Relaxed structures from a DFT study of these cases:
- cleavage on the (100) plane of SiO2 (P42/mnm); rutile-type structure
- the (100) surface of SiO2 (P42/mnm); rutile-type structure, cut between atomic planes 0.47 Å apart, with O outermost on both sides

They can include metastable forms, forms that only their symmetry keeps from distorting, and reference structures, such as a clean host or a free molecule. Many lattices were held, and may come from another functional. Learned potentials proposed many of the starting structures, and made any amorphous part.

A slab (16 O and 8 Si atoms), relaxed in r2SCAN with the first 6 atoms held:
24
Lattice="2.6695 0 0 0 4.1861 0 0 0 28.8" pbc="T T F"
O 0 1.282 12.529
Si 1.335 2.093 13.34
O 0 2.904 14.152
O 1.335 0.811 14.622
Si 0 0 15.433
O 1.335 3.375 16.245
O 1.332 0.572 6.171
Si 2.667 0.097 7.077
O 1.335 3.256 7.819
O 0 1.236 8.368
Si 1.335 2.099 9.148
O 0 2.906 9.957
O 1.335 0.815 10.439
Si 0 0.002 11.246
O 1.335 3.374 12.056
O 0.001 1.281 16.718
Si 1.336 2.095 17.528
O 0.001 2.908 18.335
O 1.335 0.813 18.817
Si 0.001 0.006 19.626
O 1.336 3.329 20.406
O 0.001 1.163 20.955
Si 1.338 2.19 21.697
O 0.004 2.665 22.603
